Computed values

formula & symmetry & functional & result \\
\hline
WCrSi$_2$C$_4$ & P3m1 & SevenNet-0 (machine-learned potential) & volume 11 Å³ per atom \\
Fr$_2$Cs$_2$CuBr$_3$ & Cmmm & PBEsol & hole mass (harmonic mean over directions) 1.500 m_e; shear modulus (Hill average) 5.03 GPa; Young's modulus (Hill average) 13.07 GPa; highest zone-centre vibration of the computed cell 81.51 cm⁻¹; energy of mixing from Fr4CuBr3 and Cs4CuBr3 in the Cmmm structure -0.741 meV/atom; Poisson's ratio (Hill average) 0.299 \\